First-principles data

PET-OMat-S (machine-learned potential) gives CuRhAl3 (P3m1) an energy of mixing from Cu2Al3 and Rh2Al3 in the P-3m1 structure of -92.52 meV/atom.